Computed values

Within r2SCAN+rVV10, an anatase TiO2 supercell of 8 formula units with 2 Al and 1 Mo substituting for Ti (lowest arrangement found, stress-free, space group Cm) (remark: not checked against measurements) is found to have an effective coordination number of Al of 5.9, a largest Al displacement magnitude u_max from ideal positions of 0.05 angstrom, a ⟨Mo–X⟩ bond length of 1.903 angstrom, a shortest bond distance involving molybdenum of 1.878 angstrom, an effective coordination number of Mo of 5.9 and a largest Mo displacement magnitude u_max from ideal positions of 0.07 angstrom.
Within r2SCAN+rVV10, zb-AlN:B with B on 12.5% of cation sites (stress-free, one quasi-random Al42B6N48 cell) is found to have an effective coordination number of Al of 4.0, a mean interatomic distance from Al to its bonded neighbors of 1.881 angstrom, an effective coordination number of B of 3.9, a mean interatomic distance from B to its bonded neighbors of 1.658 angstrom, an effective coordination number of N of 3.8 and a mean interatomic distance from N to its bonded neighbors of 1.834 angstrom.
zb-Al0.67Sc0.33N with 6.25% of the cations replaced by Zn and 2.08% of the N sites left vacant for charge compensation (stress-free, one quasi-random Al29Sc16Zn3N47 cell) was studied in r2SCAN+rVV10, where its effective coordination number of Al equals 4.0, its mean interatomic distance from Al to its bonded neighbors equals 1.910 angstrom, its effective coordination number of Sc equals 3.9, its mean interatomic distance from Sc to its bonded neighbors equals 2.066 angstrom, its effective coordination number of Zn equals 3.3 and its mean interatomic distance from Zn to its bonded neighbors equals 1.979 angstrom.
polar Pca2₁ ZrO2 containing Al on 6.25% of cation sites together with compensating O-site vacancies on 1.56% of O sites (clamped to the polar phase's (001) plane at 0% biaxial strain, in its own lowest orientation, one quasi-random Zr30Al2O63 cell) was studied in r2SCAN+rVV10, where its effective coordination number of Al equals 5.0, its mean interatomic distance from Al to its bonded neighbors equals 1.894 angstrom, its effective coordination number of Zr equals 6.5, its mean interatomic distance from Zr to its bonded neighbors equals 2.137 angstrom, its effective coordination number of O equals 3.2 and its mean interatomic distance from O to its bonded neighbors equals 2.118 angstrom.
Within r2SCAN+rVV10, zinc blende AlN with Mg on 33.3% of the cation sites and V on 16.7% of the cation sites (stress-free, one quasi-random Al24Mg16V8N48 cell) is found to have an effective coordination number of Al of 3.8, a mean interatomic distance from Al to its bonded neighbors of 1.890 angstrom, an effective coordination number of V of 3.7, a mean interatomic distance from V to its bonded neighbors of 1.808 angstrom, an effective coordination number of Mg of 3.8 and a mean interatomic distance from Mg to its bonded neighbors of 2.053 angstrom.
wurtzite Al0.67Sc0.33N doped with 33.3% Ga on the cation sites (stress-free, one quasi-random Sc16Al16Ga16N48 cell) was studied in r2SCAN+rVV10, where its effective coordination number of Al equals 4.0, its mean interatomic distance from Al to its bonded neighbors equals 1.905 angstrom, its effective coordination number of Ga equals 4.0, its mean interatomic distance from Ga to its bonded neighbors equals 1.961 angstrom, its effective coordination number of Sc equals 4.0 and its mean interatomic distance from Sc to its bonded neighbors equals 2.075 angstrom.
Within r2SCAN+rVV10, wurtzite AlN with Y on 8.33% of the cation sites, with the dopants filling whole columns along c (stress-free, Al44Y4N48 cell) is found to have an effective coordination number of Al of 4.0, a mean interatomic distance from Al to its bonded neighbors of 1.897 angstrom, an effective coordination number of Y of 4.2, a mean interatomic distance from Y to its bonded neighbors of 2.228 angstrom, an effective coordination number of N of 3.8 and a mean interatomic distance from N to its bonded neighbors of 1.903 angstrom.
zb-AlN:Er with Er on 8.33% of cation sites (stress-free, one quasi-random Al44Er4N48 cell) was studied in r2SCAN+rVV10, where its effective coordination number of Al equals 4.0, its mean interatomic distance from Al to its bonded neighbors equals 1.900 angstrom, its effective coordination number of Er equals 4.0, its mean interatomic distance from Er to its bonded neighbors equals 2.169 angstrom, its effective coordination number of N equals 3.8 and its mean interatomic distance from N to its bonded neighbors equals 1.908 angstrom.
m-ZrO2 (space group P21/c) with substitutional Al at 3.12% and Ga at 3.12% of cation sites plus charge-compensating vacancies at 1.56% of O sites (stress-free, one quasi-random Zr30AlGaO63 cell) was studied in r2SCAN+rVV10, where its effective coordination number of Al equals 5.6, its mean interatomic distance from Al to its bonded neighbors equals 1.952 angstrom, its effective coordination number of Zr equals 6.5, its mean interatomic distance from Zr to its bonded neighbors equals 2.133 angstrom, its effective coordination number of Ga equals 4.6 and its mean interatomic distance from Ga to its bonded neighbors equals 1.954 angstrom.
wurtzite AlN alloyed with Mg and Zr at 8.33% and 8.33% of the cation sites, respectively ((0001) film at +2% biaxial strain, one quasi-random Al40Mg4Zr4N48 cell) was studied in r2SCAN+rVV10, where its effective coordination number of Al equals 4.0, its mean interatomic distance from Al to its bonded neighbors equals 1.913 angstrom, its effective coordination number of Mg equals 4.0, its mean interatomic distance from Mg to its bonded neighbors equals 2.079 angstrom, its effective coordination number of Zr equals 4.1 and its mean interatomic distance from Zr to its bonded neighbors equals 2.075 angstrom.
Be/O co-substituted zinc-blende Al0.75Sc0.25N with cation-site Be and anion-site O fractions of 4.17% and 4.17% respectively (stress-free, one quasi-random Al34Sc12Be2N46O2 cell) was studied in r2SCAN+rVV10, where its effective coordination number of Al equals 4.0, its mean interatomic distance from Al to its bonded neighbors equals 1.902 angstrom, its effective coordination number of Sc equals 4.0, its mean interatomic distance from Sc to its bonded neighbors equals 2.060 angstrom, its effective coordination number of Be equals 3.0 and its mean interatomic distance from Be to its bonded neighbors equals 1.737 angstrom.
Al0.83Sc0.17N in the flat-layer P6_3/mmc-type hexagonal structure (planarity imposed), 12.5% of cation sites occupied by In (stress-free, one quasi-random Al34Sc8In6N48 cell) was studied in r2SCAN+rVV10, where its effective coordination number of Al equals 4.4, its mean interatomic distance from Al to its bonded neighbors equals 1.966 angstrom, its effective coordination number of In equals 4.8, its mean interatomic distance from In to its bonded neighbors equals 2.162 angstrom, its effective coordination number of Sc equals 4.8 and its mean interatomic distance from Sc to its bonded neighbors equals 2.108 angstrom.
AlN in the flat-layer P6_3/mmc-type hexagonal structure (planarity imposed), 8.33% of cation sites occupied by La (clamped to the wurtzite phase's (0001) plane at +3% biaxial strain, one quasi-random Al44La4N48 cell) was studied in r2SCAN+rVV10, where its effective coordination number of Al equals 3.8, its mean interatomic distance from Al to its bonded neighbors equals 1.892 angstrom, its effective coordination number of La equals 4.6, its mean interatomic distance from La to its bonded neighbors equals 2.299 angstrom, its effective coordination number of N equals 3.6 and its mean interatomic distance from N to its bonded neighbors equals 1.893 angstrom.
wurtzite Al0.75Sc0.25N doped with 16.7% La on the cation sites ((0001) film at +1% biaxial strain, one quasi-random Al28Sc12La8N48 cell) was studied in r2SCAN+rVV10, where its effective coordination number of Al equals 3.9, its mean interatomic distance from Al to its bonded neighbors equals 1.929 angstrom, its effective coordination number of La equals 4.1, its mean interatomic distance from La to its bonded neighbors equals 2.352 angstrom, its effective coordination number of Sc equals 4.0 and its mean interatomic distance from Sc to its bonded neighbors equals 2.114 angstrom.
Within r2SCAN+rVV10, rock salt AlN with In on 8.33% of the cation sites (stress-free, one quasi-random Al44In4N48 cell) is found to have an effective coordination number of Al of 5.9, a mean interatomic distance from Al to its bonded neighbors of 2.034 angstrom, an effective coordination number of In of 6.0, a mean interatomic distance from In to its bonded neighbors of 2.174 angstrom, an effective coordination number of N of 5.9 and a mean interatomic distance from N to its bonded neighbors of 2.042 angstrom.
Within r2SCAN+rVV10, aluminum and fluorine co-doped monoclinic ZrO2 (P21/c) with cation-site and anion-site dopant fractions of 3.12% and 1.56% respectively (stress-free, one quasi-random Zr31AlO63F cell) is found to have an effective coordination number of Al of 5.4, a mean interatomic distance from Al to its bonded neighbors of 1.936 angstrom, an effective coordination number of Zr of 6.7, a mean interatomic distance from Zr to its bonded neighbors of 2.138 angstrom, an effective coordination number of O of 3.4 and a mean interatomic distance from O to its bonded neighbors of 2.131 angstrom.
layer-ordered aluminum-substituted HfO2 in the polar oIII phase (Pca2_1, 12.5 cat.% dopant filling consecutive cation planes in turn normal to a, compensated by V_O on 3.12% of the O sublattice) (stress-free, Hf28Al4O62 cell) was studied in r2SCAN+rVV10, where its effective coordination number of Al equals 4.8, its mean interatomic distance from Al to its bonded neighbors equals 1.873 angstrom, its effective coordination number of Hf equals 6.4, its mean interatomic distance from Hf to its bonded neighbors equals 2.116 angstrom, its effective coordination number of O equals 3.2 and its mean interatomic distance from O to its bonded neighbors equals 2.082 angstrom.
wurtzite Al0.75Sc0.25N doped with 8.33% La on the cation sites ((0001) film at 0% biaxial strain, one quasi-random Al32Sc12La4N48 cell) was studied in r2SCAN+rVV10, where its effective coordination number of Al equals 4.0, its mean interatomic distance from Al to its bonded neighbors equals 1.913 angstrom, its effective coordination number of La equals 4.0, its mean interatomic distance from La to its bonded neighbors equals 2.324 angstrom, its effective coordination number of Sc equals 4.0 and its mean interatomic distance from Sc to its bonded neighbors equals 2.093 angstrom.
layered hexagonal (held flat) AlN with Mg on 4.17% of the cation sites and V on 2.08% of the cation sites (stress-free, one quasi-random Al45Mg2VN48 cell) was studied in r2SCAN+rVV10, where its effective coordination number of Al equals 4.7, its mean interatomic distance from Al to its bonded neighbors equals 1.946 angstrom, its effective coordination number of Mg equals 4.9, its mean interatomic distance from Mg to its bonded neighbors equals 2.063 angstrom, its effective coordination number of V equals 4.4 and its mean interatomic distance from V to its bonded neighbors equals 1.881 angstrom.
Within r2SCAN+rVV10, zinc blende AlN with Zn on 25% of the cation sites and Zr on 25% of the cation sites (stress-free, one quasi-random Al24Zn12Zr12N48 cell) is found to have an effective coordination number of Al of 3.9, a mean interatomic distance from Al to its bonded neighbors of 1.903 angstrom, an effective coordination number of Zr of 4.0, a mean interatomic distance from Zr to its bonded neighbors of 2.062 angstrom, an effective coordination number of Zn of 3.9 and a mean interatomic distance from Zn to its bonded neighbors of 2.045 angstrom.
wz-AlN with Si and compensating vacancies on 6.25% and 2.08% of the cation lattice sites, respectively ((0001) film at -1% biaxial strain, one quasi-random Al44Si3N48 cell) was studied in r2SCAN+rVV10, where its effective coordination number of Al equals 4.0, its mean interatomic distance from Al to its bonded neighbors equals 1.876 angstrom, its effective coordination number of Si equals 3.9, its mean interatomic distance from Si to its bonded neighbors equals 1.756 angstrom, its effective coordination number of N equals 3.9 and its mean interatomic distance from N to its bonded neighbors equals 1.866 angstrom.
Within r2SCAN+rVV10, rock salt AlN with Zn on 25% of the cation sites and Ta on 12.5% of the cation sites (stress-free, one quasi-random Al30Zn12Ta6N48 cell) is found to have an effective coordination number of Al of 5.7, a mean interatomic distance from Al to its bonded neighbors of 2.044 angstrom, an effective coordination number of Ta of 5.6, a mean interatomic distance from Ta to its bonded neighbors of 2.066 angstrom, an effective coordination number of Zn of 5.7 and a mean interatomic distance from Zn to its bonded neighbors of 2.150 angstrom.
wurtzite AlN alloyed with Be and Zr at 4.17% and 4.17% of the cation sites, respectively (stress-free, one quasi-random Al44Be2Zr2N48 cell) was studied in r2SCAN+rVV10, where its effective coordination number of Al equals 4.0, its mean interatomic distance from Al to its bonded neighbors equals 1.890 angstrom, its effective coordination number of Be equals 3.9, its mean interatomic distance from Be to its bonded neighbors equals 1.834 angstrom, its effective coordination number of Zr equals 4.0 and its mean interatomic distance from Zr to its bonded neighbors equals 2.046 angstrom.
zinc blende Al0.67Sc0.33N with Mg on 2.08% of the cation sites and O on 2.08% of the anion sites (stress-free, one quasi-random Al31Sc16MgN47O cell) was studied in r2SCAN+rVV10, where its effective coordination number of Al equals 4.0, its mean interatomic distance from Al to its bonded neighbors equals 1.910 angstrom, its effective coordination number of Sc equals 4.0, its mean interatomic distance from Sc to its bonded neighbors equals 2.071 angstrom, its effective coordination number of Mg equals 4.0 and its mean interatomic distance from Mg to its bonded neighbors equals 2.041 angstrom.